Calculated properties

When one impact of a neutral 75 eV Ar atom on (2×1)-reconstructed silicon (100) surface with one fluorine atom bonded to each dimer atom (0° incidence, line of flight 1.31 Å from Si located 2.5 Å under the top and 0.63 Å from Si located 3.9 Å under the top, surface temperature 0 K) is calculated with r2SCAN molecular dynamics (remark: the slab is thin for this impact; one trajectory, not a mean), the largest depth attained by Ar along the inward normal from the uppermost host atom (negative above it) is 4.73 angstrom.

We ran r2SCAN molecular dynamics on one impact of a neutral 50 eV Ar atom on restructured amorphous Si3N4 with fluorine and NH (incident at 75° from the normal, on a line that passes 0.80 Å from H 0.7 Å above the top and 1.53 Å from N at the top, slab at 0 K) (remark: one trajectory, not a mean; a learned potential made the glass) and found that its largest depth attained by Ar along the inward normal from the uppermost host atom (negative above it) is -1.48 angstrom, its r_min(projectile–F) over the trajectory is 1.60 angstrom, its r_min(projectile–H) over the trajectory is 1.44 angstrom, its r_min(projectile–N) over the trajectory is 1.89 angstrom, its r_min(projectile–Si) over the trajectory is 2.78 angstrom and its maximum Si recoil energy in the slab is 1.80 eV.

We ran r2SCAN molecular dynamics on one impact of a neutral 15 eV Ar atom on O/Mo(110) (2×1), θ = 0.5 ML, threefold-hollow adsorption (incidence 0° from the normal, target 0.1 Å from the outermost atom, O, straight path 0.10 Å from O elevated 1.1 Å above the top and 1.65 Å from Mo at the top, T_slab = 0 K) (remark: one trajectory, not a mean) and found that its largest depth attained by Ar along the inward normal from the uppermost host atom (negative above it) is -1.86 angstrom, its r_min(projectile–Mo) over the trajectory is 2.67 angstrom, its r_min(projectile–O) over the trajectory is 1.71 angstrom, its maximum Mo recoil energy in the slab is 3.32 eV and its maximum O recoil energy in the slab is 6.19 eV.